1. L12 YPd3 (space group Pm-3m), wavelength: 633, thickness: 10: PBE redness a* -3, yellowness b* -8, chroma C* 9, share of sunlight that a flat surface absorbs 49 %, share of daylight that a film 10 nm thick passes 15 %, width of the hyperbolic range of photon energy 0.00 eV
2. BaNb2O5 (space group I41/amd), wavelength: 633, thickness: 10: PBEsol redness a* 41, yellowness b* 15, chroma C* 43, share of sunlight that a flat surface absorbs 49 %, transmittance of daylight through a film 10 nm thick 81 %, width of the hyperbolic range of photon energy 0.43 eV